Simulation summary

* SnSSe monolayer on a GaSe monolayer in AbbA CbA stacking, with SnSSe ordered S-Sn-Se from the bottom, stacking sequence read from the bottom up, capital letters denote anions, lattice-matched by strain: rev-vdW-DF2 (remark: not checked against measurements; sensitive to the choice of valence shells) relative energy ΔE referenced to AbbA BaC stacking -9.98 meV per unit cell, vertical separation between the closest atomic planes of neighboring layers 2.978 angstrom
* a bilayer of ZrSSe (Se-Zr-S from the bottom) on GaSe with its upper layer shifted 1/6 of the cell's long diagonal from AbbA AcB stacking, sites lettered from the bottom, anions in capitals, strained to a common lattice, AbbA BaC is at 1/3: r2SCAN+rVV10 (remark: not checked against measurements) relative energy ΔE referenced to AbbA BaC stacking 36.85 meV per unit cell, vertical separation between the closest atomic planes of neighboring layers 3.565 angstrom, ΔV (top vacuum − bottom vacuum) -30.9 mV